First-principles data

We ran HSE06 on Fr$_2$RbLuF$_6$ (Fm$\bar{3}$m, no. 225) and found that its lattice parameter along the a axis is 9.729 Å. When the Si$_{\mathrm{Sn}}$ defect in ZrNbSn (I4/mmm, no. 139) (substituted fraction x = 1/10) is calculated with r2SCAN, the lattice parameter along the a axis is 4.026 Å, the c lattice constant is 15.50 Å, the mean dopant–neighbour distance over the 9 closest atoms is 2.795 Å and the relative change in volume per atom is -1.500 %. When the In$_{\mathrm{Al}}$ defect (site 1 of 3) in Rh$_6$NiAl$_5$ (Cmmm, no. 65) (substituted fraction x = 1/15) is calculated with PBEsol, the lattice parameter along the a axis is 4.217 Å, the lattice parameter b is 12.64 Å, the c lattice constant is 5.916 Å, the mean dopant–neighbour distance over the 8 closest atoms is 2.650 Å and the relative change in volume per atom is 1.420 %. We ran r2SCAN on the Mn$_{\mathrm{Nb}}$ defect in NbVO$_5$ (Pnma, no. 62) (substituted fraction x = 1/4) and found that its lattice parameter along the a axis is 11.73 Å, its lattice parameter b is 5.484 Å, its c lattice constant is 6.860 Å, its mean dopant–neighbour distance over the 6 closest atoms is 1.854 Å and its relative change in volume per atom is -4.425 %. We ran r2SCAN on the Sn$_{\mathrm{As}}$ defect (9-fold site) in HfMoAs (P31m, no. 157) (substituted fraction x = 1/9) and found that its lattice parameter along the a axis is 7.147 Å, its c lattice constant is 3.476 Å, its mean dopant–neighbour distance over the 9 closest atoms is 2.839 Å and its relative change in volume per atom is 1.739 %. When YSO (Cmce) is calculated with HSE06, the lattice parameter along the a axis is 12.41 Å, the lattice parameter b is 5.649 Å, the c lattice constant is 5.641 Å, the crystal density is 4.600 g cm⁻³, the mean nearest-neighbour distance is 2.182 Å and the smallest interatomic separation is 2.079 Å. When the Bi$_{\mathrm{Cd}}$ defect in stannite Cu$_2$CdSiTe$_4$ (substituted fraction x = 1/4) is calculated with r2SCAN, the lattice parameter along the a axis is 6.251 Å, the c lattice constant is 11.71 Å, the mean dopant–neighbour distance over the 4 closest atoms is 3.028 Å and the relative change in volume per atom is 2.103 %. We ran PBEsol on the Au$_{\mathrm{Ag}}$ defect (3-fold site) in Ag$_3$SiF$_7$ (Cm, no. 8) (substituted fraction x = 1/9) and found that its lattice parameter along the a axis is 8.806 Å, its lattice parameter b is 7.038 Å, its c lattice constant is 5.810 Å, its average distance from the impurity site to its closest neighbour is 1.988 Å and its relative change in volume per atom is 2.492 %.